## GaAs, substitutional Sn impurity at the Ga site paired with a substitutional Mg impurity at the Ga site, charge-state-specific ground-state geometry
HSE06 results
ΔEf (q = 0) at a hydrostatic volume change ΔV/V0 = -1.5%: 122 meV
ΔEf (q = 0) at a hydrostatic volume change ΔV/V0 = +1.5%: -118 meV
ΔEf at -2% biaxial strain in the (001) plane, lowest-energy defect orientation, q = 0: 172 meV
ΔEf at +2% biaxial strain in the (001) plane, lowest-energy defect orientation, q = 0: -191 meV
strain-induced shift in formation energy for the lowest-energy defect orientation, uniaxial stress along [110], -1% strain, q = 0: 40 meV
strain-induced shift in formation energy for the lowest-energy defect orientation, uniaxial stress along [110], +1% strain, q = 0: -48 meV

## alpha-Al2O3, substitutional Zr impurity at the Al site paired with a substitutional N impurity at the O site, charge-state-specific ground-state geometry
HSE06 results
remark: the supercell may bias an open shell's anisotropy; not checked against measurements
variation in defect formation energy with Fermi level at the top of the valence band, charge state +1, isotropic volume change of -1.5%: 304 meV
variation in defect formation energy with Fermi level at the top of the valence band, charge state +1, isotropic volume change of +1.5%: -295 meV
E_form(ε_biax = -2%) − E_form(ε_biax = 0), (001) plane, q = +1, EF = EV: 779 meV
E_form(ε_biax = +2%) − E_form(ε_biax = 0), (001) plane, q = +1, EF = EV: -531 meV
E_form(ε = -1%) − E_form(ε = 0), uniaxial σ ∥ [100], q = +1, EF = EV, lowest-energy orientation: 123 meV
E_form(ε = +1%) − E_form(ε = 0), uniaxial σ ∥ [100], q = +1, EF = EV, lowest-energy orientation: -113 meV

## m-ZrO2, vacancy on the O sublattice paired with a substitutional Nb impurity at the Zr site, charge-state-specific ground-state geometry
HSE06 results
remark: not checked against measurements
variation in defect formation energy with Fermi level at the top of the valence band, charge state +1, isotropic volume change of -1.5%: -107 meV
variation in defect formation energy with Fermi level at the top of the valence band, charge state +1, isotropic volume change of +1.5%: 92 meV
E_form(ε_biax = -2%) − E_form(ε_biax = 0), (001) plane, q = +1, EF = EV: -290 meV
E_form(ε_biax = +2%) − E_form(ε_biax = 0), (001) plane, q = +1, EF = EV: 150 meV
change in defect formation energy at -1% strain under uniaxial stress along [100], charge state +1, Fermi level at the VBM: -56 meV
change in defect formation energy at +1% strain under uniaxial stress along [100], charge state +1, Fermi level at the VBM: 54 meV

## α-quartz SiO2, H interstitial paired with a substitutional Al impurity at the Si site, charge-state-specific ground-state geometry
HSE06 results
remark: the supercell may bias an open shell's anisotropy; not checked against measurements
variation in defect formation energy with Fermi level at the top of the valence band, charge state +1, isotropic volume change of -1.5%: 39 meV
variation in defect formation energy with Fermi level at the top of the valence band, charge state +1, isotropic volume change of +1.5%: -35 meV
E_form(ε_biax = -2%) − E_form(ε_biax = 0), (001) plane, q = +1, EF = EV: 114 meV
E_form(ε_biax = +2%) − E_form(ε_biax = 0), (001) plane, q = +1, EF = EV: -106 meV
E_form(ε = -1%) − E_form(ε = 0), uniaxial σ ∥ [100], q = +1, EF = EV, lowest-energy orientation: -1 meV
E_form(ε = +1%) − E_form(ε = 0), uniaxial σ ∥ [100], q = +1, EF = EV, lowest-energy orientation: -36 meV

## beta-Ga2O3 (space group C2/m), native O interstitial paired with a substitutional Hf impurity at the Ga site, charge-state-specific ground-state geometry
HSE06 results
remark: the pair may not be bound; the supercell may bias an open shell's anisotropy; not checked against measurements
variation in defect formation energy with Fermi level at the top of the valence band, charge state +2, isotropic volume change of -1.5%: 269 meV
variation in defect formation energy with Fermi level at the top of the valence band, charge state +2, isotropic volume change of +1.5%: -262 meV
E_form(ε_biax = -2%) − E_form(ε_biax = 0), (001) plane, q = +2, EF = EV: 525 meV
E_form(ε_biax = +2%) − E_form(ε_biax = 0), (001) plane, q = +2, EF = EV: -290 meV
change in defect formation energy at -1% strain under uniaxial stress along [100], charge state +2, Fermi level at the VBM: 20 meV
change in defect formation energy at +1% strain under uniaxial stress along [100], charge state +2, Fermi level at the VBM: -14 meV

## ordered Hf0.5Zr0.5O2 (space group Pc), vacancy on the O sublattice paired with a substitutional Y impurity at the Zr site, ordered alloy, lowest-energy configuration for each charge state
HSE06 results
remark: not checked against measurements
variation in defect formation energy with Fermi level at the top of the valence band, charge state +1, isotropic volume change of -1.5%: 95 meV
variation in defect formation energy with Fermi level at the top of the valence band, charge state +1, isotropic volume change of +1.5%: -99 meV
E_form(ε_biax = -2%) − E_form(ε_biax = 0), (001) plane, q = +1, EF = EV: 74 meV
E_form(ε_biax = +2%) − E_form(ε_biax = 0), (001) plane, q = +1, EF = EV: -109 meV
change in defect formation energy at -1% strain under uniaxial stress along [100], charge state +1, Fermi level at the VBM: 25 meV
change in defect formation energy at +1% strain under uniaxial stress along [100], charge state +1, Fermi level at the VBM: -29 meV

## GaN, substitutional Mg impurity at the Ga site paired with a substitutional Li impurity at the Ga site, charge-state-specific ground-state geometry
HSE06 results
remark: the pair may not be bound; not checked against measurements
variation in defect formation energy with Fermi level at the top of the valence band, charge state -2, isotropic volume change of -1.5%: 102 meV
variation in defect formation energy with Fermi level at the top of the valence band, charge state -2, isotropic volume change of +1.5%: -114 meV
E_form(ε_biax = -2%) − E_form(ε_biax = 0), (001) plane, q = -2, EF = EV: 170 meV
E_form(ε_biax = +2%) − E_form(ε_biax = 0), (001) plane, q = -2, EF = EV: -540 meV
E_form(ε = -1%) − E_form(ε = 0), uniaxial σ ∥ [100], q = -2, EF = EV, lowest-energy orientation: -44 meV
E_form(ε = +1%) − E_form(ε = 0), uniaxial σ ∥ [100], q = -2, EF = EV, lowest-energy orientation: -116 meV

## zinc-blende ZnS, substitutional Pb impurity at the Zn site, charge-state-specific ground-state geometry
HSE06 results
remark: not checked against measurements
variation in defect formation energy with Fermi level at the top of the valence band, charge state +2, isotropic volume change of -1.5%: 161 meV
variation in defect formation energy with Fermi level at the top of the valence band, charge state +2, isotropic volume change of +1.5%: -156 meV
E_form(ε_biax = -2%) − E_form(ε_biax = 0), (001) plane, q = +2, EF = EV: 285 meV
E_form(ε_biax = +2%) − E_form(ε_biax = 0), (001) plane, q = +2, EF = EV: 12 meV
change in defect formation energy at -1% strain under uniaxial stress along [110], charge state +2, Fermi level at the VBM: 128 meV
change in defect formation energy at +1% strain under uniaxial stress along [110], charge state +2, Fermi level at the VBM: 6 meV

## AlN, substitutional Zr impurity at the Al site paired with a substitutional Zr impurity at the Al site, charge-state-specific ground-state geometry
HSE06 results
remark: not checked against measurements
variation in defect formation energy with Fermi level at the top of the valence band, charge state +1, isotropic volume change of -1.5%: 367 meV
variation in defect formation energy with Fermi level at the top of the valence band, charge state +1, isotropic volume change of +1.5%: -354 meV
E_form(ε_biax = -2%) − E_form(ε_biax = 0), (001) plane, q = +1, EF = EV: 610 meV
E_form(ε_biax = +2%) − E_form(ε_biax = 0), (001) plane, q = +1, EF = EV: -666 meV
E_form(ε = -1%) − E_form(ε = 0), uniaxial σ ∥ [100], q = +1, EF = EV, lowest-energy orientation: 78 meV
E_form(ε = +1%) − E_form(ε = 0), uniaxial σ ∥ [100], q = +1, EF = EV, lowest-energy orientation: -129 meV

## o-HfO2 (space group Pca2_1), substitutional Y impurity at the Hf site paired with a substitutional N impurity at the O site, charge-state-specific ground-state geometry
HSE06 results
remark: the supercell may bias an open shell's anisotropy; not checked against measurements
variation in defect formation energy with Fermi level at the top of the valence band, charge state +1, isotropic volume change of -1.5%: 241 meV
variation in defect formation energy with Fermi level at the top of the valence band, charge state +1, isotropic volume change of +1.5%: -239 meV
E_form(ε_biax = -2%) − E_form(ε_biax = 0), (001) plane, q = +1, EF = EV: 433 meV
E_form(ε_biax = +2%) − E_form(ε_biax = 0), (001) plane, q = +1, EF = EV: -401 meV
change in defect formation energy at -1% strain under uniaxial stress along [100], charge state +1, Fermi level at the VBM: 18 meV
change in defect formation energy at +1% strain under uniaxial stress along [100], charge state +1, Fermi level at the VBM: -19 meV

## 4H-SiC (space group P63mc), B on C's site next to Ge on Si's site, in its lowest form at each charge
HSE06 results
remark: not checked against measurements
variation in defect formation energy with Fermi level at the top of the valence band, charge state -1, isotropic volume change of -1.5%: 177 meV
variation in defect formation energy with Fermi level at the top of the valence band, charge state -1, isotropic volume change of +1.5%: -174 meV
E_form(ε_biax = -2%) − E_form(ε_biax = 0), (001) plane, q = -1, EF = EV: 345 meV
E_form(ε_biax = +2%) − E_form(ε_biax = 0), (001) plane, q = -1, EF = EV: -504 meV
E_form(ε = -1%) − E_form(ε = 0), uniaxial σ ∥ [100], q = -1, EF = EV, lowest-energy orientation: 14 meV
E_form(ε = +1%) − E_form(ε = 0), uniaxial σ ∥ [100], q = -1, EF = EV, lowest-energy orientation: -123 meV

## diamond cubic Si (space group Fd-3m), Au on Si's site next to interstitial vanadium (V, which isn't a vacancy), in its lowest form at each charge
HSE06 results
remark: the spin is unsure
variation in defect formation energy with Fermi level at the top of the valence band, charge state +1, isotropic volume change of -1.5%: 99 meV
variation in defect formation energy with Fermi level at the top of the valence band, charge state +1, isotropic volume change of +1.5%: -96 meV
ΔEf at -2% biaxial strain in the (001) plane, lowest-energy defect orientation, q = +1, EF = E_VBM: 38 meV
ΔEf at +2% biaxial strain in the (001) plane, lowest-energy defect orientation, q = +1, EF = E_VBM: -91 meV
E_form(ε = -1%) − E_form(ε = 0), uniaxial σ ∥ [110], q = +1, EF = EV, lowest-energy orientation: 63 meV
E_form(ε = +1%) − E_form(ε = 0), uniaxial σ ∥ [110], q = +1, EF = EV, lowest-energy orientation: -25 meV

## zircon (ZrSiO4), substitutional Y impurity at the Zr site paired with a substitutional N impurity at the O site, charge-state-specific ground-state geometry
HSE06 results
remark: the pair may not be bound; the supercell may bias an open shell's anisotropy; not checked against measurements
variation in defect formation energy with Fermi level at the top of the valence band, charge state -1, isotropic volume change of -1.5%: 237 meV
variation in defect formation energy with Fermi level at the top of the valence band, charge state -1, isotropic volume change of +1.5%: -234 meV
E_form(ε_biax = -2%) − E_form(ε_biax = 0), (001) plane, q = -1, EF = EV: 425 meV
E_form(ε_biax = +2%) − E_form(ε_biax = 0), (001) plane, q = -1, EF = EV: -378 meV
E_form(ε = -1%) − E_form(ε = 0), uniaxial σ ∥ [100], q = -1, EF = EV, lowest-energy orientation: 75 meV
E_form(ε = +1%) − E_form(ε = 0), uniaxial σ ∥ [100], q = -1, EF = EV, lowest-energy orientation: -116 meV

## HfSiO4 (space group I41/amd), F on O's site next to N on O's site, in its lowest form at each charge
HSE06 results
remark: the pair may not be bound; not checked against measurements
variation in defect formation energy with Fermi level at the top of the valence band, charge state +2, isotropic volume change of -1.5%: 79 meV
variation in defect formation energy with Fermi level at the top of the valence band, charge state +2, isotropic volume change of +1.5%: -92 meV
E_form(ε_biax = -2%) − E_form(ε_biax = 0), (001) plane, q = +2, EF = EV: -8 meV
E_form(ε_biax = +2%) − E_form(ε_biax = 0), (001) plane, q = +2, EF = EV: -57 meV
E_form(ε = -1%) − E_form(ε = 0), uniaxial σ ∥ [100], q = +2, EF = EV, lowest-energy orientation: -6 meV
E_form(ε = +1%) − E_form(ε = 0), uniaxial σ ∥ [100], q = +2, EF = EV, lowest-energy orientation: -28 meV

## Si2N2O (space group Cmc2_1), H interstitial paired with a N-on-O antisite, charge-state-specific ground-state geometry
HSE06 results
remark: the pair may not be bound; not checked against measurements
variation in defect formation energy with Fermi level at the top of the valence band, charge state -2, isotropic volume change of -1.5%: 151 meV
variation in defect formation energy with Fermi level at the top of the valence band, charge state -2, isotropic volume change of +1.5%: -138 meV
E_form(ε_biax = -2%) − E_form(ε_biax = 0), (001) plane, q = -2, EF = EV: 488 meV
E_form(ε_biax = +2%) − E_form(ε_biax = 0), (001) plane, q = -2, EF = EV: -413 meV
change in defect formation energy at -1% strain under uniaxial stress along [100], charge state -2, Fermi level at the VBM: 172 meV
change in defect formation energy at +1% strain under uniaxial stress along [100], charge state -2, Fermi level at the VBM: -179 meV

## wurtzite ZnO (space group P63mc), Ag on Zn's site next to Li on Zn's site, in its lowest form at each charge
HSE06 results
remark: the pair may not be bound; not checked against measurements
variation in defect formation energy with Fermi level at the top of the valence band, charge state -2, isotropic volume change of -1.5%: 50 meV
variation in defect formation energy with Fermi level at the top of the valence band, charge state -2, isotropic volume change of +1.5%: -62 meV
E_form(ε_biax = -2%) − E_form(ε_biax = 0), (001) plane, q = -2, EF = EV: 9 meV
E_form(ε_biax = +2%) − E_form(ε_biax = 0), (001) plane, q = -2, EF = EV: -105 meV
E_form(ε = -1%) − E_form(ε = 0), uniaxial σ ∥ [100], q = -2, EF = EV, lowest-energy orientation: -31 meV
E_form(ε = +1%) − E_form(ε = 0), uniaxial σ ∥ [100], q = -2, EF = EV, lowest-energy orientation: -44 meV

## InP, substitutional Si impurity at the In site paired with a P-on-In antisite, charge-state-specific ground-state geometry
HSE06 results
variation in defect formation energy with Fermi level at the top of the valence band, charge state +2, isotropic volume change of -1.5%: -162 meV
variation in defect formation energy with Fermi level at the top of the valence band, charge state +2, isotropic volume change of +1.5%: 152 meV
ΔEf at -2% biaxial strain in the (001) plane, lowest-energy defect orientation, q = +2, EF = E_VBM: -96 meV
ΔEf at +2% biaxial strain in the (001) plane, lowest-energy defect orientation, q = +2, EF = E_VBM: 376 meV
E_form(ε = -1%) − E_form(ε = 0), uniaxial σ ∥ [110], q = +2, EF = EV, lowest-energy orientation: 20 meV
E_form(ε = +1%) − E_form(ε = 0), uniaxial σ ∥ [110], q = +2, EF = EV, lowest-energy orientation: 51 meV

## GaP, substitutional Sn impurity at the P site, charge-state-specific ground-state geometry
HSE06 results
remark: not checked against measurements
ΔEf (q = 0) at a hydrostatic volume change ΔV/V0 = -1.5%: 131 meV
ΔEf (q = 0) at a hydrostatic volume change ΔV/V0 = +1.5%: -129 meV
ΔEf at -2% biaxial strain in the (001) plane, lowest-energy defect orientation, q = 0: 135 meV
ΔEf at +2% biaxial strain in the (001) plane, lowest-energy defect orientation, q = 0: -247 meV
strain-induced shift in formation energy for the lowest-energy defect orientation, uniaxial stress along [110], -1% strain, q = 0: 10 meV
strain-induced shift in formation energy for the lowest-energy defect orientation, uniaxial stress along [110], +1% strain, q = 0: -68 meV

## CdTe, substitutional Ge impurity at the Cd site, charge-state-specific ground-state geometry
HSE06 results
remark: not checked against measurements
variation in defect formation energy with Fermi level at the top of the valence band, charge state +2, isotropic volume change of -1.5%: 20 meV
variation in defect formation energy with Fermi level at the top of the valence band, charge state +2, isotropic volume change of +1.5%: -22 meV
E_form(ε_biax = -2%) − E_form(ε_biax = 0), (001) plane, q = +2, EF = EV: 127 meV
E_form(ε_biax = +2%) − E_form(ε_biax = 0), (001) plane, q = +2, EF = EV: 159 meV
change in defect formation energy at -1% strain under uniaxial stress along [110], charge state +2, Fermi level at the VBM: 84 meV
change in defect formation energy at +1% strain under uniaxial stress along [110], charge state +2, Fermi level at the VBM: 42 meV

## zinc-blende GaSb (space group F-43m), Ga on Sb's site next to a vacancy of Sb, in its lowest form at each charge
HSE06 results
remark: not checked against measurements
ΔEf (q = 0) at a hydrostatic volume change ΔV/V0 = -1.5%: -118 meV
ΔEf (q = 0) at a hydrostatic volume change ΔV/V0 = +1.5%: 95 meV

## Ge, substitutional Sn impurity paired with a substitutional N impurity, charge-state-specific ground-state geometry
HSE06 results
variation in defect formation energy with Fermi level at the top of the valence band, charge state +1, isotropic volume change of -1.5%: -106 meV
variation in defect formation energy with Fermi level at the top of the valence band, charge state +1, isotropic volume change of +1.5%: 101 meV
ΔEf at -2% biaxial strain in the (001) plane, lowest-energy defect orientation, q = +1, EF = E_VBM: -102 meV
ΔEf at +2% biaxial strain in the (001) plane, lowest-energy defect orientation, q = +1, EF = E_VBM: 335 meV
E_form(ε = -1%) − E_form(ε = 0), uniaxial σ ∥ [110], q = +1, EF = EV, lowest-energy orientation: 18 meV
E_form(ε = +1%) − E_form(ε = 0), uniaxial σ ∥ [110], q = +1, EF = EV, lowest-energy orientation: 82 meV

## bcc Fe (space group Im-3m), Sc on Fe's site
RPBE results
remark: this method missed its lab check
formation energy change ΔE_form for a -1.5% hydrostatic change in cell volume: 131 meV
formation energy change ΔE_form for a +1.5% hydrostatic change in cell volume: -134 meV
E_f(ε) − E_f(0) for biaxial strain ε = -2% in the (110) plane: 208 meV
E_f(ε) − E_f(0) for biaxial strain ε = +2% in the (110) plane: -194 meV
strain-induced shift in formation energy, uniaxial stress along [100], ε = -1%: 26 meV
strain-induced shift in formation energy, uniaxial stress along [100], ε = +1%: -27 meV

## argutite (GeO2), vacancy on the O sublattice paired with a substitutional Ga impurity at the Ge site, charge-state-specific ground-state geometry
HSE06 results
remark: not checked against measurements
variation in defect formation energy with Fermi level at the top of the valence band, charge state -1, isotropic volume change of -1.5%: 89 meV
variation in defect formation energy with Fermi level at the top of the valence band, charge state -1, isotropic volume change of +1.5%: -102 meV
E_form(ε_biax = -2%) − E_form(ε_biax = 0), (001) plane, q = -1, EF = EV: 267 meV
E_form(ε_biax = +2%) − E_form(ε_biax = 0), (001) plane, q = -1, EF = EV: -315 meV
change in defect formation energy at -1% strain under uniaxial stress along [100], charge state -1, Fermi level at the VBM: 45 meV
change in defect formation energy at +1% strain under uniaxial stress along [100], charge state -1, Fermi level at the VBM: -37 meV